C8H20Br4N2Pb (No. 14)
functional: r2SCAN+rVV10 shifted to the HSE06 gap
refractive index n (λ → ∞): 1.81
optical permittivity ε_opt: 3.29
real refractive index (589 nm): 1.87
optical birefringence (λ → ∞): 0.035
birefringence (λ = 589 nm): 0.052
Abbe number: 17

Ge2IrSc3Y3 (No. 38)
functional: r²SCAN
mean atoms-in-molecules (AIM) basin volume for Y: 17.6 Å^3
mean atoms-in-molecules (AIM) basin volume for Sc: 13.3 Å^3
mean atoms-in-molecules (AIM) basin volume for Ir: 42.2 Å^3
mean atoms-in-molecules (AIM) basin volume for Ge: 35.4 Å^3

Bi2SnO5 (Pnma)
functional: r2SCAN shifted to the HSE06 gap
refractive index n (λ → ∞): 2.27
optical permittivity ε_opt: 5.15
real refractive index (589 nm): 2.37
optical birefringence (λ → ∞): 0.159
birefringence (λ = 589 nm): 0.182
Abbe number: 17

Cs2F6LiV (No. 12)
functional: r2SCAN+U
mean local plus induced spin moment per V atom: 2 μ_B

FrI3Mg (No. 194)
functional: r2SCAN+rVV10
B/G ratio: 2.38
longitudinal acoustic velocity: 2.15 km s⁻¹
transverse elastic wave velocity v_t: 1.12 km s⁻¹
average sound velocity: 1.25 km s⁻¹
Debye temperature: 108 K
minimum lattice contribution to the thermal conductivity: 0.21 W m-1 K-1

Au3Ca2Ga4Ir (No. 115)
functional: r²SCAN
unscreened Drude plasma energy: 4.67 eV
smallest principal value of unscreened ħω_p: 3.16 eV
lowest plasmon excitation energy: 12.35 eV
Q_LSP (−ε′/ε″) at 633 nm: 0.61
total solar absorptance of an opaque surface: 34 %
luminous transmittance of a 10 nm thick film: 29 %

MgSnTe2 (R-3m)
functional: r2SCAN+rVV10
ε_1 at 633 nm: 29
imaginary relative permittivity (2nk) at 633 nm: 11

AlAt4Cu (No. 82)
functional: HSE
theoretical bandgap: 2.6 eV

Au5Ga2LaSn (No. 123)
functional: r²SCAN
La 5d contribution to N(E_F) in states per eV per La atom: 0.76
La 4f contribution to N(E_F) in states per eV per La atom: 0.099
Au 5d contribution to N(E_F) in states per eV per Au atom: 0.10
Ga 4s contribution to N(E_F) in states per eV per Ga atom: 0.057
Ga 4p contribution to N(E_F) in states per eV per Ga atom: 0.34
Sn 5s contribution to N(E_F) in states per eV per Sn atom: 0.11

Fr2I6Mo (No. 225)
functional: HSE
maximum magnitude of the atomic-sphere moment μ(Mo): 1.73 μ_B

Rb2W2O3(O2)4·3H2O (No. 2)
functional: r2SCAN shifted to the HSE06 gap
principal refractive index at 589 nm (30° from b): 1.72
n (λ = 589 nm, E at 49° to c): 1.76
n (λ = 589 nm, E at 41° to c): 1.78

weberite-type La3NbO7 (No. 62)
functional: r²SCAN
electric field gradient V_zz at Nb: 5.85 ×10²¹ V/m²
Nb-site field-gradient asymmetry parameter: 0.46
absolute value of eQV_zz/h at the niobium nucleus: 45.3 MHz
highest nuclear quadrupole resonance frequency of niobium: 7.41 MHz